Computed values

FrCmPo₂ (#166) by r²SCAN+rVV10 → average QTAIM atomic volume of Fr 46.0 Å3, mean Bader volume per curium atom 23.7 Å3, average QTAIM atomic volume of Po 52.7 Å3
YAuGa2 (Cmcm) by r²SCAN → average QTAIM atomic volume of Y 15.6 Å3, average QTAIM atomic volume of Au 25.0 Å3, average QTAIM atomic volume of Ga 17.8 Å3
YCo₄Si₆ (yttrium cobalt silicide) (#121) by r²SCAN → average QTAIM atomic volume of Y 13.5 Å3, average QTAIM atomic volume of Co 13.0 Å3, average QTAIM atomic volume of Si 14.0 Å3
Sr₂GaBiAs (strontium gallium bismuth arsenide) (#11) by r²SCAN+rVV10 → average QTAIM atomic volume of Sr 21.7 Å3, average QTAIM atomic volume of Ga 26.0 Å3, average QTAIM atomic volume of Bi 51.1 Å3, average QTAIM atomic volume of As 38.9 Å3
Ag₃Te (silver telluride) (#221) by r²SCAN → average QTAIM atomic volume of Ag 18.4 Å3, average QTAIM atomic volume of Te 25.4 Å3
Ba2Ir2Sn (C2/c) by r²SCAN → average QTAIM atomic volume of Ba 26.3 Å3, average QTAIM atomic volume of Ir 28.0 Å3, average QTAIM atomic volume of Sn 26.8 Å3
intermetallic LiMg₃Rh₂ (#164) by r²SCAN → average QTAIM atomic volume of Li 3.5 Å3, average QTAIM atomic volume of Mg 6.3 Å3, average QTAIM atomic volume of Rh 35.2 Å3
Rb₂Cd₃(SO₄)₃(OH)₂·2H₂O (#36) by r²SCAN → average QTAIM atomic volume of Rb 26.6 Å3, average QTAIM atomic volume of Cd 14.8 Å3, average QTAIM atomic volume of H 2.0 Å3, average QTAIM atomic volume of S 3.5 Å3, average QTAIM atomic volume of O 16.4 Å3
K₂Pb₂Te₂S (#12) by r²SCAN+rVV10 → average QTAIM atomic volume of K 23.1 Å3, average QTAIM atomic volume of Pb 34.5 Å3, average QTAIM atomic volume of Te 52.7 Å3, average QTAIM atomic volume of S 36.8 Å3
La3Mg3Ir (Fd-3m) by r²SCAN → average QTAIM atomic volume of La 28.5 Å3, average QTAIM atomic volume of Mg 29.9 Å3, average QTAIM atomic volume of Ir 35.8 Å3
intermetallic RuRhIn₂ (#123) by r²SCAN → average QTAIM atomic volume of Ru 18.0 Å3, average QTAIM atomic volume of Rh 17.9 Å3, average QTAIM atomic volume of In 14.8 Å3
Sr2EuCu2RuO8 (P4/mmm) by r²SCAN+U → average QTAIM atomic volume of Sr 16.3 Å3, average QTAIM atomic volume of Eu 14.1 Å3, average QTAIM atomic volume of Cu 9.4 Å3, average QTAIM atomic volume of Ru 9.4 Å3, average QTAIM atomic volume of O 12.1 Å3